{"formula": "gaseous SiMe3Br⁺", "case": "doublet, cation of: bromotrimethylsilane", "xc": "ωB97X-D3(BJ)", "shortest distance from the central silicon atom to a ligand carbon atom [Å]": 1.833, "longest Si–C distance from the central atom to a ligand [Å]": 2.142, "r(Si-Br) [Å]": 2.166, "smallest Br–Si–C bond angle [°]": 93, "maximum Br-Si-C angle [°]": 115, "smallest angle subtended at silicon by two bonded carbon atoms [°]": 104}
{"formula": "ZrC (zirconium monocarbide)", "sg": "Fm-3m", "case": "Ru diffusion by exchange with a vacancy, replacing zirconium, with a zirconium-site vacancy as its partner", "xc": "PBEsol on r2SCAN geometries", "remark": "not checked against measurements; a lower resting form isn't counted; a lower path may be missing; activation energies built on it missed their lab check", "migration barrier in all three dimensions [eV]": 3.97, "highest saddle-point energy for solute jumps, relative to the most stable solute–vacancy pair [eV]": 3.81}
{"formula": "dissociative electron attachment to gas-phase SiHCl₂I yielding SiHClI⁻ + Cl", "xc": "CCSD(T)//ωB97X-D3(BJ)", "remark": "not checked against measurements", "thermochemical threshold at 0 K [eV]": 1.99}
{"formula": "the reaction HCN* → CN* + H* on Si-terminated CoSi2(111)", "xc": "harmonic transition-state theory on RPBE//rev-vdW-DF2", "log10 k_fwd (s⁻¹) at 200 °C": 1.6, "log10 k_fwd (s⁻¹) at 300 °C": 3.7, "log10 k_fwd (s⁻¹) at 400 °C": 5.1, "log10 of the reverse reaction rate per site in s⁻¹ at unit coverages and 300 °C": 4.6, "log10 of the reaction probability per incident gas molecule at 300 °C": -7.7}
{"formula": "surface decomposition of AlCl₃F* to AlCl₂F* + Cl* on the Al termination of RuAl(100)", "xc": "optB88-vdW//rev-vdW-DF2", "remark": "the same calculation in rev-vdW-DF2 missed its lab check", "E_a from the adsorbed reactant [eV]": 0.18}
{"formula": "wurtzite-structure ZnO with 4.17% cation-site occupancy by indium and 2.08% charge-compensating metal-site vacancies", "case": "0 GPa, Zn₄₅In₂O₄₈ quasirandom supercell, single configuration, one polar domain", "xc": "DFT (r2SCAN)", "remark": "not checked against measurements", "elastic stiffness C11 [GPa]": 192, "elastic stiffness C12 [GPa]": 117, "elastic stiffness C13 [GPa]": 97, "elastic stiffness C33 [GPa]": 161, "elastic stiffness C44 [GPa]": 37}
{"formula": "5-layer stack of WS2 in AbA CaC AbA BcB CbC stacking", "case": "bottom-up stacking notation, uppercase anions", "xc": "rev-vdW-DF2", "remark": "not checked against measurements", "Δz between the facing atomic planes of layers 1 and 2 (bottom layer = 1) [Å]": 3.051, "Δz between the facing atomic planes of layers 2 and 3 (bottom layer = 1) [Å]": 3.050, "Δz between the facing atomic planes of layers 3 and 4 (bottom layer = 1) [Å]": 3.050, "Δz between the facing atomic planes of layers 4 and 5 (bottom layer = 1) [Å]": 3.056}
{"formula": "Ta (tantalum metal)", "sg": "Im-3m", "case": "isolated [110] nanowire with a diameter of 1.33 nm, made, 36 atoms per unit cell", "xc": "PBEsol on rescaled r2SCAN geometries", "remark": "not checked against measurements", "excess energy with respect to bulk at 0 K [eV per atom]": 0.971, "excess energy normalized by the nominal surface area at 0 K [J m-2]": 2.91}
{"formula": "gas-phase reaction HF + SiH(NH2)3 → H2 + SiF(NH2)3", "case": "second reactant: a molecular model of a hydride on nitride; surface modeled: silicon nitride", "xc": "transition-state theory with Eckart tunneling on ωB97M-V//ωB97X-D3(BJ)", "remark": "not checked against measurements", "log10 of the fraction of collisions leading to reaction at 100 °C (high-pressure limit)": -15.7, "log10 of the fraction of collisions leading to reaction at 200 °C (high-pressure limit)": -13.4, "log10 of the fraction of collisions leading to reaction at 300 °C (high-pressure limit)": -11.9, "log10 of the fraction of collisions leading to reaction at 400 °C (high-pressure limit)": -10.8}
{"formula": "amorphous Ga-Zn mixed oxide with a molar Ga-to-Zn ratio of 1:5", "case": "O atom (bonded to 4 Zn; 3.89 Å from the defect) at an O vacancy (charge 0; the missing O was bonded to 4 Zn; nearest metals Zn at 1.5 Å, Zn at 1.6 Å, Zn at 2.3 Å, Zn at 2.4 Å and Zn at 3.6 Å)", "xc": "DFT (r2SCAN)", "remark": "not checked against measurements; a learned potential made the glass; with the core hole its sign may differ", "O 1s binding energy shift without final-state effects, relative to the O average in the defect-free film [eV]": -0.52, "initial-state O 1s core-level binding energy shift relative to the same atom in the defect-free structure [eV]": -0.16}
{"formula": "bare, unpassivated NiSi(010) (space group No. 62, Pnma setting, b shortest)", "case": "surface Si atom (bonded to 4 Ni and Si, and to N of the adsorbate; level with the adsorbate-free surface's top heavy atom) beside intact adsorbed N2O, coverage 0.89 × 10¹⁴ cm⁻²", "xc": "r2SCAN ΔSCF on r2SCAN+rVV10 geometries", "remark": "its lab check passed, but had no case like this; the thin slab distorts; the surface is metastable, as it has a lower form; at best metastable, as a reacted form is lower; a bond of the surface opens", "Si 2p3/2 core-electron binding energy (CEBE) from E_F on a scale anchored to one measured line [eV]": 99.56, "Si 2p3/2 chemical shift referenced to the substrate's own Si 2p3/2 line [eV]": -0.01, "initial-state contribution to the Si 2p3/2 core-level shift relative to the substrate peak [eV]": -0.04, "final-state contribution to the Si 2p3/2 core-level shift relative to the substrate peak [eV]": 0.03}
{"formula": "chlorine adatom on free-standing monolayer hexagonal BN", "xc": "r2SCAN+rVV10", "remark": "not checked against measurements", "binding energy of the free neutral atom to the sheet (positive if bound) [eV]": 0.65}
{"formula": "gas-phase dissociative ionization e⁻ + Ru(CO)3(thf) → Ru(CO)3⁺ + THF + 2 e⁻", "case": "thf: tetrahydrofuran", "xc": "ωB97M-V//ωB97X-D3(BJ)", "remark": "not checked against measurements; far from the other functionals", "thermochemical threshold at 0 K [eV]": 8.37}
{"formula": "reaction 2 WOF4(g) + 3 SiHCl3(g) + 3 H2(g) → W(s) + WO2F2(g) + 3 SiF2(g) + 9 HCl(g)", "xc": "r2SCAN+rVV10//rev-vdW-DF2", "remark": "this method missed its lab check, putting depositions too far uphill", "reaction energy from total electronic energies [eV]": 8.66, "Δ_rG at 200 °C, p_i = 1 bar for every gas [eV]": 4.71, "Δ_rG at 300 °C, p_i = 1 bar for every gas [eV]": 3.93, "Δ_rG at 400 °C, p_i = 1 bar for every gas [eV]": 3.15}
{"formula": "Mo", "sg": "Im-3m", "case": "free-standing 1.42 nm thick (100) film, 9 atomic layers, 300 K, current along [011]", "xc": "DFT (r2SCAN)", "remark": "not checked against measurements", "width-normalised Sharvin conductance G_Sh/W [G₀/nm]": 17.6, "ballistic conductance normalised to cross-sectional area [×10¹⁵ S/m²]": 0.958, "ballistic conductance per unit area normalised by its bulk value": 0.833, "σ/σ_bulk (same constant τ)": 0.440}
{"formula": "polar orthorhombic (Pca21) ZrO2", "case": "(011) film at -3% biaxial strain, single domain, axis 1 the long one and 3 along the polarization as counted from fluorite", "xc": "DFT (LDA)", "remark": "not checked against measurements", "elastic stiffness C44 [GPa]": 81, "elastic stiffness C55 [GPa]": 101, "elastic stiffness C66 [GPa]": 144}
{"formula": "an isolated pair of neutral Kr and In atoms", "case": "lowest electronic state found, relative to the separate atoms", "xc": "scalar-relativistic Hartree-Fock", "remark": "not checked against measurements", "pair potential V(r) at r = 0.7 Å [eV]": 894.1, "pair potential V(r) at r = 0.8 Å [eV]": 549.3, "pair potential V(r) at r = 0.9 Å [eV]": 338.5, "pair potential V(r) at r = 1 Å [eV]": 214.5, "pair potential V(r) at r = 1.1 Å [eV]": 140.8, "pair potential V(r) at r = 1.2 Å [eV]": 95.28}
{"formula": "C₂H₄ + O → CH₂CH + OH reaction with all species adsorbed on Cu(111)", "xc": "harmonic transition-state theory on optB88-vdW//rev-vdW-DF2", "remark": "the same calculation in rev-vdW-DF2 missed its lab check on barriers", "log10 of the forward rate constant in site⁻¹ s⁻¹ at 200 °C and unit coverages": 2.6, "log10 of the forward rate constant in site⁻¹ s⁻¹ at 300 °C and unit coverages": 4.3, "log10 of the forward rate constant in site⁻¹ s⁻¹ at 400 °C and unit coverages": 5.5, "log10 of the reverse reaction rate per site in s⁻¹ at unit coverages and 300 °C": 5.8}
{"formula": "Pt₅AgP", "sg": "P4/mmm", "case": "r2SCAN-relaxed structure", "xc": "DFT (PBEsol)", "remark": "the lattice has imaginary phonons at 295 K in one or more functionals", "a-axis ρ₀λ figure of merit in the constant-mean-free-path approximation [×10⁻¹⁶ Ω m²]": 8.69, "c-axis ρ₀λ figure of merit in the constant-mean-free-path approximation [×10⁻¹⁶ Ω m²]": 9.23, "resistivity times electron mean free path (same λ for all states, from the directional mean of the conductivity) [×10⁻¹⁶ Ω m²]": 8.86}
{"formula": "otherwise H-covered Si(001)-(2×1) with SB steps (rebonded)", "case": "reaction H2O(g) → OH* + H* (dissociative adsorption) at the two atoms of the upper terrace's last dimer (bare Si and bare Si), 4.73 nm² surface cell", "xc": "transition-state theory on RPBE//r2SCAN+rVV10", "remark": "r2SCAN+rVV10 missed its lab check on barriers", "log10 of the gas-surface reaction rate in s⁻¹ per free site at a reactant gas pressure of 1 Torr and 400 °C": 3.2, "log10 of the gas-surface reaction rate in s⁻¹ per free site at a reactant gas pressure of 1 Torr and 600 °C": 3.0, "log10 of the gas-surface reaction rate in s⁻¹ per free site at a reactant gas pressure of 1 Torr and 800 °C": 2.9, "log10 of the gas-surface reaction rate in s⁻¹ per free site at a reactant gas pressure of 1 Torr and 1000 °C": 2.9, "log10 k (s⁻¹) for barrier crossing from the adsorbed state, 400 °C": 11.9}
{"formula": "zinc-blende cadmium(II) telluride", "case": "Zn(Cd), uncharged defects, concentration 1×10^20 cm^-3", "xc": "HSE06 (partly with r2SCAN force constants) + T-matrix and Boltzmann transport", "remark": "the same calculation in r2SCAN missed its lab check; a lower structure may have been missed; this charge state may not be the stable one", "phonon thermal conductivity at room temperature with mean free paths limited to 20 nm by boundary scattering [W/mK]": 1.38, "phonon thermal conductivity at room temperature with mean free paths limited to 100 nm by boundary scattering [W/mK]": 2.62, "phonon thermal conductivity at room temperature with mean free paths limited to 1000 nm by boundary scattering [W/mK]": 4.60}
{"formula": "amorphous In-Ga-Zn-O (In:Ga:Zn = 2:1:1)", "case": "O atom (bonded to 1 In and 2 Ga at 1.82 to 2.20 Å), quenched, defect-free, sample ID 4", "xc": "HSE06 on r2SCAN geometries", "remark": "such values missed their lab check; a learned potential made the glass; the sign means little, as η is near 1", "oxygen-17 quadrupolar coupling C_Q [MHz]": 4.81}
{"formula": "amorphous In-Ga-Zn-O (In:Ga:Zn = 2:2:1)", "case": "O atom (bonded to 2 In and 2 Ga; 3.47 Å from the defect) at interstitial H (charge -1; as H on metal; nearest metals In at 1.8 Å, In at 2.1 Å, Ga at 3.3 Å, Zn at 3.4 Å and In at 3.6 Å)", "xc": "LAK on r2SCAN geometries", "remark": "such values missed their lab check; a learned potential made the glass; usually not the lowest form at this charge; the sign means little, as η is near 1", "oxygen-17 quadrupolar coupling C_Q [MHz]": -2.37}
{"formula": "V_O–Cl complex near the a-Al₂O₃/a-InGa₃Zn₂O₈ interface", "case": "0.3 Å into the a-InGa₃Zn₂O₈ from interface 1", "xc": "DFT (r2SCAN)", "remark": "one site in one model; includes a wider rearrangement of the stack; a lower structure may be missing; not checked against measurements", "energy of reaction for passivation, atoms referenced to Cl₂ molecules, Fermi energy at midgap of a-InGa₃Zn₂O₈ (negative = exothermic) [eV]": -0.85, "passivation reaction energy at the midgap Fermi level of amorphous InGa₃Zn₂O₈, HCl consumed and 1/2 H₂ formed (negative if exothermic) [eV]": 0.11}